Formula, Case, Functional, Remark, Result
bare β-Si3N4 (10-10) surface, "C atom (bonded to 3 H and Si; C-Si 1.87 Å) of intact adsorbed SiMe3(NMe2), coverage 0.76 × 10¹⁴ cm⁻²", r²SCAN+rVV10, a bond of the surface opens, "C–H bond length 1.09 Å; height along the surface normal, measured from the adsorbate-free slab's topmost heavy atom 5.1 Å"
uncovered (111) face of aluminum, "C atom (in C2H4; bonded to 2 H and C, and to Al of the surface; one of 2 alike) of the adsorbed product of the step Et* → CH2=CH2* + H* (earlier: Et is adsorbed alone), coverage 0.91 × 10¹⁴ cm⁻²", r²SCAN+rVV10, the product may have lower forms, "C–H bond length 1.09 Å; C–C bond length 1.53 Å; bond length between adsorbate C and surface Al 2.03 Å; height along the surface normal, measured from the adsorbate-free slab's topmost heavy atom 2.3 Å"